Simulation summary

According to r²SCAN, Sr4CaTlGe2 (I4/mcm) (remark: the magnetic order is undecided) has a net magnetic moment of 0.00 μB per atom.
According to r2SCAN+rVV10, orthorhombic Na2CaHg (#59) has a formation energy of -0.20 eV per atom.
At the r²SCAN level, Li4Ti11B6O12 (P321) shows a density of 4.61 g/cm³, an energy above competing phases of 5 meV/atom, a cohesive energy of 6.28 eV/atom and a states at Fermi level of 0.14 per eV per atom.
Experimentally, KI (Fm-3m) has a band gap of 6.3 eV. According to HSE06, B1 KI has a computed least direct gap of 5.03 eV.
At the r²SCAN level, hexagonal Sc2SnN (#194) shows a volume of 16.9 Å³ per atom.
According to r2SCAN+D4, averaged at 300 K, Lu2CBr2 (R-3m) has a mean hole mass of 1.64 mₑ.
At the r2SCAN+D4 level, trigonal Ga4GeSiS4 (#156) shows a holes' least distance to the next band, among the states near their edge of 0.00 eV, a hole mass in the lightest direction of 0.28 mₑ, a holes' distance to the next band at their edge of 0.00 eV and a mean hole mass within the layers of 0.28 mₑ.
At the r2SCAN+rVV10 level, trigonal NaGeAsTe3 (#156) shows a static dielectric constant of 218.6.
According to r²SCAN, tetragonal Tl2MgF4 (#139) has a density of 7.40 g/cm³, an energy above competing phases of -6 meV/atom and a cohesive energy of 4.08 eV/atom.
According to r²SCAN, rhombohedral CsSnAs3O6 (#146) has a mean mass of the heavier carrier of 1.56 mₑ and a ratio of the heavier carrier's mean mass to the lighter one's of 1.05.
According to r2SCAN+rVV10, hexagonal W2XeS4 (#187) has a holes' distance to the next band at their edge of 1.17 eV, an electrons' least distance to the next band, among the states near their edge of 0.21 eV and a least vertical distance from the holes' band to the next, near its edge of 0.88 eV.
In the lab, KTa0.50Nb0.50O3 (alloy) shows a static permittivity of 290 (at 12.5 GHz, 350 nm film on R-plane sapphire, resonant cavity). At the r²SCAN level, rhombohedral K2TaNbO6 (#160) shows a static dielectric constant of 63.0.
At the r2SCAN+rVV10 level, trigonal In2MoS2 (#156) shows a difference between the highest and the lowest plasma frequency of 6.54 eV.
In experiments on BiTeI (P3m1), the density is 6.91 g/cm³. According to optB86b-vdW, BiTeI (P-3m1) has a density of 6.72 g/cm³.
At the HSE06 level, hexagonal MgHgO2 (#194) shows a computed least direct gap of 3.53 eV, a density of 7.94 g/cm³ and an energy above competing phases of 16 meV/atom.
At the r2SCAN+rVV10 level, orthorhombic MnSbS2Cl (#62) shows a hole mass in the heaviest direction of 4.63 mₑ, a holes' distance to the next band at their edge of 0.12 eV, an electrons' least distance to the next band, among the states near their edge of 0.00 eV, a holes' least distance to the next band, among the states near their edge of 0.00 eV, a distance from the electrons' edge to the other spin's of 0.00 eV and a distance from the holes' edge to the other spin's of 0.00 eV.
At the r²SCAN level, cubic Rb3TaO4 (#198) shows an electronic permittivity of 2.66.
At the r²SCAN level, Ca2Mg(BO3)2 (C2/m) shows a lattice thermal conductivity in its best direction at 300 K by the Boltzmann equation in r2SCAN of 3.86 W/(m K), a free path beyond which half of the heat is carried at 300 K by the Boltzmann equation in r2SCAN of 4.6 nm, a mean lattice thermal conductivity with one isotope of each element at 300 K by the Boltzmann equation in r2SCAN of 3.67 W/(m K) and a share of the heat-carrying phonons' scattering that is by four-phonon collisions at 300 K by the Boltzmann equation in r2SCAN of 21 %.
At the r²SCAN level, orthorhombic PbLaO2Br (#63) shows a density of 7.07 g/cm³, an energy above competing phases of 14 meV/atom and a cohesive energy of 5.22 eV/atom.
According to r2SCAN+rVV10, monoclinic RbGeCl2F (#11) has a density of 2.83 g/cm³, an energy above competing phases of 71 meV/atom and a cohesive energy of 3.57 eV/atom.
According to r2SCAN+rVV10, PrAuSb2 (P4/nmm) has a density of 9.46 g/cm³, an energy above competing phases of 35 meV/atom and a states at Fermi level of 0.26 per eV per atom.
At the an independent-particle absorption spectrum (r2SCAN, shifted to HSE06's gap) level, Sr2MgWN4 (I-4) shows a birefringence at 589 nm of 0.118, a refractive index at 589 nm of 2.36 and a computed height of the onset of absorption above the band gap of 0.05 eV.
At the r2SCAN+rVV10 level, rhombohedral Tl3POS3 (#160) shows a density of 6.65 g/cm³ and a cohesive energy of 3.58 eV/atom.
At the HSE06 level, rhombohedral BaPtCl6 (#166) shows a computed band gap of 2.74 eV.
At the a calculation of effective masses (r2SCAN on HSE06's structure, without spin-orbit coupling) level, cubic Cs2TlAlH6 (#225) shows a mean hole mass of 0.40 mₑ, a density-of-states mass of the electrons of 1.59 mₑ, an electron mass in the lightest direction of 0.55 mₑ, an electron mass in the heaviest direction of 0.55 mₑ, an electrons' distance to the next band at their edge of 2.44 eV and a density-of-states mass of the holes of 1.14 mₑ.
According to r²SCAN, HfZr2CdB4 (P-6m2) has a resistivity at 300 K of 26.3 μΩ cm.
As measured, Li2UO4 (Pnma) has a formation enthalpy of -1967.4 kJ/mol (298.15 K, solution calorimetry). According to r²SCAN, monoclinic Li2UO4 (#12) has a formation energy of -2.89 eV per atom.
In experiments on Pb(SCN)2 (C2/c), the density is 3.82 g/cm³ (given as specific gravity). At the r2SCAN+rVV10 level, monoclinic Pb(SCN)2 (#12) shows a density of 3.96 g/cm³ and a cohesive energy of 4.79 eV/atom.
According to PET-OMat, Reuss's bound at 300 K, on a structure that the potential relaxed and DFT didn't, orthorhombic LiCoF4 (#65) has a Reuss bulk modulus at 300 K by a learned potential of 38.2 GPa.
At the r²SCAN level, trigonal Rb6HCl3 (#156) shows a least plasma energy over polarisations of 0.00 eV, a share of sunlight that a flat surface absorbs of 64 %, a plasmonic quality −ε1/ε2 at 633 nm of 0.00, a reflectance at 633 nm of 18 % and a contrast of the reflectance between polarisations at 633 nm of 50 points.
According to a learned potential, which relaxed it where DFT didn't, tetragonal LaAuGa (#109) has a volume, as a learned potential alone relaxes it of 23.90 Å³ per atom, a formation energy, as a learned potential alone relaxes it of -0.770 eV per atom and an energy above rivals, as a learned potential alone relaxes it of 80 meV per atom.
At the PET-OMAD, harmonic (on a structure that the potential relaxed and DFT didn't) level, hexagonal SrAgAs (#194) (element: Ag) shows a lowest optical phonon at Γ (negative if imaginary) by a learned potential of 52 cm⁻¹, a highest phonon at Γ without the LO shift by a learned potential of 185 cm⁻¹, a lowest phonon among the waves that double the cell (negative if imaginary) by a learned potential of 41 cm⁻¹, a most imaginary phonon (negative, or 0 if there is none) by a learned potential of 0 cm⁻¹, a top of the phonon spectrum by a learned potential of 210 cm⁻¹ and a mean phonon frequency by a learned potential of 114 cm⁻¹.